Calculated properties

| formula | symmetry | case | method | remark | fault energy per unit area [mJ/m²] |
|---|---|---|---|---|---|
| ZnTe (zinc telluride) | F-43m | (111) ISF, 2% biaxial compressive strain in the plane | DFT-r2SCAN | not checked against measurements | 15.6 |
| InP (indium monophosphide) | F-43m | (111) ISF, short-period supercell | DFT-r2SCAN | this method missed its lab check on alloys | 19.2 |
| SiC (carborundum) | P63mc | (0001) lamella of four cubic-stacked layers, for the two interfaces together | LDA on r2SCAN geometries | not checked against measurements | -49.0 |
| GaAs (gallium monoarsenide) | F-43m | APB on (110), laterally shifted from the ideal geometry, n = 10×10²⁰ cm⁻³ | HSE06 on r2SCAN geometries | not checked against measurements; the cell has little or no gap | 457 |